Computed values

According to SevenNet-l3i5 (machine-learned potential), ε-InSe (remark: doubtful: it includes the strain energy of another functional's geometry) has a ΔH_f of -0.5 eV per atom. In the lab, InSe (phase not stated) shows a formation enthalpy of -28.2 kcal/mol, or -0.611 eV/atom (298 K, combustion calorimetry).
According to DFT-LDA, a free-standing 2D crystal of CrSiTe3 (#148) (2 layers) has a largest on-site spin moment of 2.830 Bohr magnetons and a harmonic mean of the directional hole effective masses of 0.246 m_e.
At the r2SCAN+D3(BJ) level, a (1 0 0)-oriented surface of BaSi (#63) (5.0 Å film) (remark: doubtful: it includes the strain energy of another functional's geometry) shows a specific surface energy of 0.8 J/m².
According to PET-OMat-S (machine-learned potential), CoNi2Si6 (Immm) has a ΔH_f of -0.4 eV per atom.
At the DFT (PBEsol) level, a neutral Cu interstitial in beta-Ag2Te (P21/c) (24-atom cell) shows a D(E) averaged from about 0.4 eV below to about 0.4 eV above E_F of 0.138 states/eV per atom.
At the PBE+D3(BJ) level, MgCuAl2 (#63) shows a D(E) averaged from about 0.2 eV below to about 0.2 eV above E_F of 0.263 states/eV per atom.
At the HSE06@PBE level, a free-standing 2D crystal of HfSeS (#156) (4 layers) (remark: doubtful) shows an E_vac − E_CBM of 4.7 eV.
According to HSE06@PBE, a free-standing 2D crystal of Ga2SeS (#156) (3 layers) has a calculated minimum direct band gap of 2.146 eV.
At the WC level, a (0 1 0)-oriented surface of InGaAlP3 (#8) (4.0 Å film) shows an ionization energy of 5.6 eV.
At the DFT (r2SCAN) level, NbCo6Ge6 (#191) shows a D(E) averaged from about 0.4 eV below to about 0.4 eV above E_F of 0.589 states/eV per atom.
According to DFT (PBEsol), C incorporated on the N sublattice in wurtzite BN (6.25% C) has a calculated largest E_g near the Fermi energy of 4.478 eV and a calculated occupied-unoccupied gap of 0.000 eV. Measurements on undoped BN (hexagonal, P63/mmc) find a band gap of 6.0 eV (direct).
At the DFT (PBE) level, HfTiO4 (#12) shows a volume of 14 Å^3/atom.